Simulation summary

Crystal & Space group & Case & Theory & Remark & Result \\
\hline
trigonal MgCdZnO3 & P3m1 & - & GW (G₀W₀@PBE) & - & calculated bandgap 2.1 eV \\
tetragonal SrAl4 & I4/mmm & +1.5% uniaxial strain along [001] & DFT-PBE & - & calculated bandgap 0.0 eV \\
In2GaAlSb4 & P-4m2 & - & revTPSS & doubtful: it includes the strain energy of another functional's geometry & ΔEf 0.0 eV per atom \\
cubic Ti3InN4 & Pm-3m & on the lattice of Zr3InN4 & SevenNet-l3i5 (machine-learned potential) & - & longitudinal acoustic velocity (polycrystalline average) 6.110 km s⁻¹; polycrystalline transverse sound velocity 3.469 km s⁻¹; elastic Debye temperature θD 494.0 K \\